At the HSE06 on r2SCAN geometries level, a Zn atom (bonded to 4 O; 3.53 Å from the defect) at interstitial H (charge -1; as a hydroxyl; nearest metals Ga at 2.4 Å, In at 2.5 Å, In at 2.8 Å, In at 3.2 Å and Zn at 3.3 Å) in amorphous InGaZnO4 (cooled at 3 K/ps) (remark: such values missed their lab check; a learned potential made the glass; it may ionize in a larger cell; metals trap two of the electrons, and in HSE06 such forms are almost never as stable as charge +1; includes a lasting rearrangement of the glass) shows a nuclear quadrupole coupling constant C_Q of ⁶⁷Zn of -19.5 MHz.